Simulation summary

Compound & Space group & System & Method & Result \\
\hline
Sn$_{2}$Ge$_{5}$Se$_{3}$Te$_{4}$ & Cm & +1% biaxial strain in the (100) plane & DFT (r2SCAN) & longest Ge–X distance (X = first-shell neighbor) 3.620 angstrom; perpendicular strain ε$_{⊥}$ along the (100) normal -0.088 % \\
ZrNb$_{2}$Ti$_{3}$Ge$_{2}$Si & Amm2 & +1.2% biaxial strain in the (010) plane & DFT (r2SCAN) & longest Ge–X distance (X = first-shell neighbor) 2.814 angstrom; perpendicular strain ε$_{⊥}$ along the (010) normal -0.823 % \\
ordered Sn$_{0.1}$Ge$_{0.1}$Si$_{0.8}$ & Imm2 & +1% uniaxial strain along [001] & hybrid DFT (HSE06) & longest Ge–X distance (X = first-shell neighbor) 2.411 angstrom; mean strain normal to the load axis -0.264 % \\
ordered Sn$_{0.5}$Ge$_{0.5}$Se$_{0.25}$Te$_{0.75}$ & Pm & -0.8% uniaxial strain along [010] & r2SCAN+rVV10 & longest Ge–X distance (X = first-shell neighbor) 2.785 angstrom; mean strain normal to the load axis 0.346 % \\
VCoGe & Pnma & +1% biaxial strain in the (100) plane & DFT (r2SCAN) & longest Ge–X distance (X = first-shell neighbor) 2.610 angstrom; perpendicular strain ε$_{⊥}$ along the (100) normal -0.929 % \\
Ag2GeS3 & Cmc21 & +0.8% biaxial strain in the (100) plane & hybrid DFT (HSE06) & longest Ge–X distance (X = first-shell neighbor) 2.352 angstrom; perpendicular strain ε$_{⊥}$ along the (100) normal -0.937 % \\
ordered Sn$_{0.4}$Ge$_{0.6}$Se & Immm & +1.5% biaxial strain in the (001) plane & DFT (r2SCAN) & longest Ge–X distance (X = first-shell neighbor) 2.942 angstrom; perpendicular strain ε$_{⊥}$ along the (001) normal -0.910 % \\
C54 titanium digermanide & - & - & DFT (r2SCAN) & longest Ge–X distance (X = first-shell neighbor) 2.913 angstrom \\
LaCe$_{2}$Fe$_{3}$Ge$_{9}$ & Fmm2 & +1.5% biaxial strain in the (001) plane & DFT (r2SCAN) & longest Ge–X distance (X = first-shell neighbor) 2.354 angstrom; perpendicular strain ε$_{⊥}$ along the (001) normal -1.190 % \\
Pb2SiGe2 & Cm & -2% uniaxial strain along [100] & DFT (r2SCAN) & longest Ge–X distance (X = first-shell neighbor) 2.755 angstrom; mean strain normal to the load axis 0.509 % \\
TiPdGe & Pnma & at 5 GPa & DFT (r2SCAN) & longest Ge–X distance (X = first-shell neighbor) 2.774 angstrom; volume strain ε$_{V}$ -2.818 % \\
post-perovskite MgGeO3 & Cmcm & -2% biaxial strain in the (100) plane & DFT (r2SCAN) & longest Ge–X distance (X = first-shell neighbor) 1.909 angstrom; perpendicular strain ε$_{⊥}$ along the (100) normal 0.532 % \\
SnGe$_{11}$ & C222 & -1.5% biaxial strain in the (010) plane & DFT (r2SCAN) & longest Ge–X distance (X = first-shell neighbor) 2.584 angstrom; perpendicular strain ε$_{⊥}$ along the (010) normal 1.063 % \\
wurtzstannite Cu$_{2}$HgGeS$_{4}$ & - & +2.25% biaxial strain in the (010) plane & hybrid DFT (HSE06) & longest Ge–X distance (X = first-shell neighbor) 2.256 angstrom; perpendicular strain ε$_{⊥}$ along the (010) normal -1.903 % \\